AM05 gives Ti4N4SO (Cm, No. 8) (remark: doubtful: the cell and its end members may not have kept one structure) a ΔH_mix relative to Ti2N2O (Cmc21) and Ti2N2S (Cmc21) of 2.789 meV per atom.